Task: estimate the a calculation of masses (PBEsol's bands fitted to HSE06's, with spin-orbit coupling) result for KCaI3 (space group R3c) (carriers: both).
Answer: least vertical distance from the electrons' band to the next, near its edge, in HSE06 0.22 eV, mean hole mass in HSE06 1.09 mₑ, hole mass in HSE06, in the lightest direction 0.66 mₑ, hole mass in HSE06, in the heaviest direction 1.60 mₑ, density-of-states mass of the holes in HSE06 0.98 mₑ and assured density-of-states mass of the holes in HSE06 0.98 mₑ

Task: estimate the a calculation of masses (PBEsol's bands fitted to HSE06's, with spin-orbit coupling only for holes) result for cubic WCaBa₂O₆ (carriers: both).
Answer: least vertical distance from the electrons' band to the next, near its edge, in HSE06 1.03 eV, mean hole mass in HSE06 2.40 mₑ, hole mass in HSE06, in the lightest direction 2.40 mₑ, hole mass in HSE06, in the heaviest direction 2.40 mₑ, density-of-states mass of the holes in HSE06 6.76 mₑ and assured density-of-states mass of the holes in HSE06 6.76 mₑ

Q: What does a calculation of masses (PBEsol's bands fitted to HSE06's, without spin-orbit coupling) give for Mg₅SrP₄ (space group P-3m1) (carriers: electrons)?
A: The least vertical distance from the electrons' band to the next, near its edge, in HSE06 is 0.38 eV and the limited density-of-states mass of the electrons in HSE06 is 1.21 mₑ.